crystal  symmetry  theory  result
Ir1 Mn1 Rh1 Zr1  F-43m  DFT-r2SCAN  Mn spin moment magnitude (with SOC) 4.10 Bohr magnetons; Rh spin moment magnitude (with SOC) 0.54 Bohr magnetons; Ir spin moment magnitude (with SOC) 0.38 Bohr magnetons; net spin magnetisation including spin-orbit coupling 5.01 μB per formula unit
Tl3MnPa2S6  C2/m  r2SCAN+rVV10  Mn spin moment magnitude (with SOC) 4.32 Bohr magnetons; Pa spin moment magnitude (with SOC) 0.83 Bohr magnetons
Fe5 Ir1 Ni2  I4/mmm  DFT-r2SCAN  Ni spin moment magnitude (with SOC) 0.89 Bohr magnetons; Ir spin moment magnitude (with SOC) 0.80 Bohr magnetons; net spin magnetisation including spin-orbit coupling 17.26 μB per formula unit
CdI2-type MnI2  -  r2SCAN+U+rVV10  Mn spin moment magnitude (with SOC) 4.63 Bohr magnetons
TlBa2Cu2CmO7  Pmm2  r2SCAN+U  Cu spin moment magnitude (with SOC) 0.57 Bohr magnetons; Cm spin moment magnitude (with SOC) 6.30 Bohr magnetons
Cr1 Cs1 O8 W2  P-3m1  r2SCAN+U  Cr spin moment magnitude (with SOC) 2.38 Bohr magnetons
Cr1 F6 Ra2  Cmce  r2SCAN+U  Cr spin moment magnitude (with SOC) 3.06 Bohr magnetons; net spin magnetisation including spin-orbit coupling 4.00 μB per formula unit
LaNiIrGe2  I-4m2  DFT-r2SCAN  Ni spin moment magnitude (with SOC) 0.51 Bohr magnetons; Ir spin moment magnitude (with SOC) 0.19 Bohr magnetons; net spin magnetisation including spin-orbit coupling 0.77 μB per formula unit
La2FeSn4  Amm2  DFT-r2SCAN  Fe spin moment magnitude (with SOC) 2.65 Bohr magnetons
Na3HfV2Se6  C2/m  DFT-r2SCAN  V spin moment magnitude (with SOC) 2.15 Bohr magnetons
Co2Ni9Ir  P4/mmm  DFT-r2SCAN  Co spin moment magnitude (with SOC) 2.05 Bohr magnetons; Ir spin moment magnitude (with SOC) 0.71 Bohr magnetons; net spin magnetisation including spin-orbit coupling 11.43 μB per formula unit
Sb2 Ti3 V3  R32  DFT-r2SCAN  V spin moment magnitude (with SOC) 1.10 Bohr magnetons